First-principles data

Crystal & Case & Functional & Remark & Number of conduction electrons per impurity atom \\
\hline
Ta-doped β-Ga$_2$O$_3$ (C2/m, 8.33% of Ga sites substituted, 3.2×10²¹ cm⁻³) & periodic array of neutral dopants, site beside 6 O, at the undoped r2SCAN lattice, site symmetry m, no spin-orbit coupling & DFT-r2SCAN & not checked against measurements; one dopant per cell can't show mixed charge states; dopant states pin the Fermi level, so the carrier count is an estimate & 0.67 \\
cubic ZnS (F-43m) with Cl/(Cl+S) = 6.25% (1.6×10²¹ cm⁻³) & periodic array of neutral dopants, at the undoped r2SCAN lattice, no spin-orbit coupling & LAK on r2SCAN geometries & not checked against measurements & 1 \\
Br-substituted 2H-MoTe$_2$ (P63/mmc, 1.56% of Te replaced, N_Br = 4.1×10²⁰ cm⁻³) & bulk layered crystal, periodic array of neutral dopants, at the undoped r2SCAN+rVV10 lattice, site symmetry 3m, no spin-orbit coupling & LAK on r2SCAN+rVV10 geometries & not checked against measurements; another form is close in energy, and other methods may prefer it & 1 \\
Zn2SnO4 (P4122) with H on 3.12% of the O sites (1.5×10²¹ cm⁻³) & periodic array of neutral dopants, site beside 3 Zn and 1 Sn, at the undoped r2SCAN lattice, site symmetry 1, no spin-orbit coupling & TASK on r2SCAN geometries & not checked against measurements & 1 \\
rutile GeO$_2$ (P42/mnm) with a 3.12% Cl fraction on the O sublattice (2.2×10²¹ cm⁻³) & periodic array of neutral dopants, at the undoped r2SCAN lattice, no spin-orbit coupling & LAK on r2SCAN geometries & not checked against measurements & 1 \\
InGaZnO4 (R3m) with Re on 11.1% of the In sites (1.4×10²¹ cm⁻³) & crystal with Ga and Zn in separate layers, periodic array of neutral dopants, at the undoped r2SCAN lattice, no spin-orbit coupling & HSE06 on r2SCAN geometries & not checked against measurements; one dopant per cell can't show mixed charge states & 1 \\
α-Ga2O3 (R-3c) with H on 2.08% of the O sites (1.3×10²¹ cm⁻³) & periodic array of neutral dopants, at the undoped r2SCAN lattice, no spin-orbit coupling & LAK on r2SCAN geometries & not checked against measurements & 1 \\
hydrogen-doped TiO$_2$ in the anatase (I41/amd) structure (H on 1.56% of O sites, 9.1×10²⁰ H atoms per cm³) & periodic array of neutral dopants, at the undoped r2SCAN lattice, no spin-orbit coupling & LAK on r2SCAN geometries & not checked against measurements & 1 \\
fluorine-doped TiO$_2$ in the anatase (I41/amd) structure (F on 0.781% of O sites, 4.6×10²⁰ F atoms per cm³) & periodic array of neutral dopants, at the undoped r2SCAN lattice, no spin-orbit coupling & DFT-r2SCAN & not checked against measurements & 1 \\
ZnSe (F-43m) with Cl on 3.12% of the Se sites (6.9×10²⁰ cm⁻³) & periodic array of neutral dopants, at the undoped r2SCAN lattice, no spin-orbit coupling & DFT-r2SCAN & not checked against measurements & 1 \\
Se-substituted BAs (F-43m, As-site dopant fraction 3.12%, dopant concentration 1.1×10²¹ cm⁻³) & periodic array of neutral dopants, at the undoped r2SCAN lattice, no spin-orbit coupling & LAK on r2SCAN geometries & not checked against measurements & 1 \\
cubic SrTiO3 (Pm-3m) with Y on 3.7% of the Sr sites (6.2×10²⁰ cm⁻³) & periodic array of neutral dopants, at the undoped r2SCAN lattice, no spin-orbit coupling & TASK on r2SCAN geometries & not checked against measurements; forms that distort the whole host were lower & 1 \\